## SiHBr(ads) → SiH(ads) + Br(ads) on the Mo(321) surface
harmonic transition-state theory on optB88-vdW//rev-vdW-DF2 results
remark: the same calculation in rev-vdW-DF2 missed its lab check on barriers; no saddle, as the path falls straight to the products
log10 of the rate constant of the forward reaction in s⁻¹ at 200 °C: 11.4
log10 of the rate constant of the forward reaction in s⁻¹ at 300 °C: 11.5
log10 of the rate constant of the forward reaction in s⁻¹ at 400 °C: 11.6
log10(k_rev/s⁻¹) at 300 °C, per site at unit coverages: 0.9